the aqueous cleavage of the Si-As bond of SiH2(OH)-AsH2 (a cluster model of arsenic-doped silicon) by acid hydrolysis with H3O⁺, 3 further explicit waters, etchant at 1 mol/L, associative path by ωB97M-V/SMD//B3LYP-D4 (remark: this method missed its lab check; probably too high, as the hydronium must stay beside the bond) => activation free energy at 25 °C (largest rise from the reactants or any earlier minimum) 87.9 kJ mol⁻¹, log10 of the per-bond transition state theory rate in s⁻¹ at 25 °C in 1 M etchant -2.6, log_10 of the per-bond second-order Eyring rate constant (M⁻¹ s⁻¹) at 25 °C in the dilute limit -2.6
a-InZnO (In:Zn = 1:2), Zn atom (with a share of the trapped electrons; neighbours O at 1.91 and 1.98 Å; nearest metal Zn at 2.46 Å; 1.92 Å from the defect) at an O vacancy holding one H (charge -1; as H on metal; the missing O was bonded to 5 Zn; nearest metals Zn at 1.8 Å, Zn at 1.9 Å, Zn at 2.1 Å, Zn at 2.2 Å and Zn at 2.3 Å) by LAK on r2SCAN geometries (remark: such values missed their lab check; a learned potential made the glass; it may ionize in a larger cell; metals trap two of the electrons, and in HSE06 such forms are almost never as stable as charge +1) => ⁶⁷Zn NMR quadrupolar coupling parameter C_Q 42.6 MHz, electric field gradient asymmetry parameter 0.55